{"compound": "h-BN", "space_group": "P63/mmc", "system": "vacancy–Si defect pair (V_B–Si_B), at the measured lattice, charge -3, spin 1/2, about C1 symmetry, nucleus: B with 4 N at 1.54 to 1.57 Å, 2.94 Å from the atom with the most spin", "method": "r2SCAN on HSE06 geometries", "¹¹B nuclear quadrupole coupling eQV_zz/h [MHz]": 0.31, "∫(ρ↑ − ρ↓) dV over the atom's Voronoi cell [electrons]": 0.025}